Mn₃IrRhSe₈ [No. 8]
functional: DFT-PBEsol
remark: not the ground state
shortest center-to-vertex distance in the Ir coordination polyhedron: 2.472 angstrom
longest center-to-vertex distance in the Ir coordination polyhedron: 2.509 angstrom